Computed values

| formula | symmetry | theory | cell volume per atom [Å³ per atom] |
|---|---|---|---|
| Co₇Al₂ | #164 | EAM (force field) | 11.9 |